Crystal & Space group & Functional & Result \\
\hline
Eu3Rh & #62 & r2SCAN meta-GGA & electron occupation of the 5d subshell per europium atom 1.5; centroid of the occupied Eu 5d PDOS (E_F = 0) -1.50 eV; electron occupation of the 4f subshell per europium atom 6.8; centroid of the occupied Eu 4f PDOS (E_F = 0) -0.41 eV; electron occupation of the 4d subshell per rhodium atom 8.4; centroid of the occupied Rh 4d PDOS (E_F = 0) -2.09 eV \\
Cr3Rh4Si & I4/mmm & r2SCAN meta-GGA & electron occupation of the 3d subshell per chromium atom 4.9; centroid of the occupied Cr 3d PDOS (E_F = 0) -1.95 eV; electron occupation of the 4d subshell per rhodium atom 8.3; centroid of the occupied Rh 4d PDOS (E_F = 0) -2.94 eV; electron occupation of the 3p subshell per silicon atom 2.8; centroid of the occupied Si 3p PDOS (E_F = 0) -4.61 eV \\
LiYb(CO3)2 & #15 & r2SCAN meta-GGA & electron occupation of the 5d subshell per ytterbium atom 1.1; ytterbium 5d band centre (filled states only, valence band top at zero) -4.33 eV; electron occupation of the 4f subshell per ytterbium atom 13.1; ytterbium 4f band centre (filled states only, valence band top at zero) -1.45 eV; electron occupation of the 2p subshell per carbon atom 1.4; carbon 2p band centre (filled states only, valence band top at zero) -6.05 eV \\
C10H16ClN2S4Sb & #2 & r2SCAN+rVV10 & electron occupation of the 3p subshell per chlorine atom 5.6; chlorine 3p band centre (filled states only, valence band top at zero) -1.46 eV \\